Simulation summary

At the GGA-PBEsol level, the (010) surface of Li3OsO4 (space group C2/m) (4.3 Å film) (remark: not the ground state) shows a net magnetic moment of 0.21 μB/atom.
At the r²SCAN level, a (11-20)-oriented BaRhBiO6 surface (space group P312) (film thickness 8.1 Å) shows a net magnetic moment of 0.07 μB/atom.
According to LDA, CoPtNi2Al4 (space group P4mm) has a net magnetic moment of 0.04 μB/atom.
At the r²SCAN level, a (010)-oriented Co4PdNi surface (space group Amm2) (film thickness 5.1 Å) shows a net magnetic moment of 1.50 μB/atom.
According to r²SCAN, NiRh7Pd2 (space group C2) has a net magnetic moment of 0.34 μB/atom.
According to BEEF-vdW, a 2D sheet of VPtSe4 (space group C2/m) (2-layer) has a net magnetic moment of 0.16 μB/atom.
According to HSE06, Sc4ZrTaCo6 (space group I4/mmm) has a net magnetic moment of 0.28 μB/atom.
According to BEEF-vdW, Mn2Fe2Co (space group Cm) (remark: doubtful) has a net magnetic moment of 1.02 μB/atom.
At the r²SCAN level, K2IrCl2Br4 (space group C2/m) shows a net magnetic moment of 0.11 μB/atom.
At the r²SCAN level, a (10-10)-oriented CuAuO2 surface (space group P63/mmc) (film thickness 5.2 Å) shows a net magnetic moment of 0.00 μB/atom.
At the GGA-PBEsol level, a (10-10)-oriented slab of CoNiGe (~11 Å thick, indexed on the ordered crystal's axes, outermost Co replaced by Ru) shows a net magnetic moment of 0.11 μB/atom.
According to SCAN+rVV10, FeTa2S6 (space group C2/m) has a net magnetic moment of 0.25 μB/atom.
At the r²SCAN level, a (100)-oriented HfFeGe surface (space group I4/mmm) (film thickness 7.5 Å) shows a net magnetic moment of 0.60 μB/atom.
At the r²SCAN level, Rh8Co (space group I4/mmm) (remark: not the ground state; doubtful) shows a net magnetic moment of 0.29 μB/atom.
According to LDA, Ni3Co (space group P63/mmc) has a net magnetic moment of 0.87 μB/atom. Measurements on Ni3Co (Fm-3m) find a saturation moment per atom of 0.9 μB (extrapolated to 0 K and infinite field, magnetic induction).
At the r²SCAN level, Zn2MnNbO6 (space group P1) shows a net magnetic moment of 0.40 μB/atom.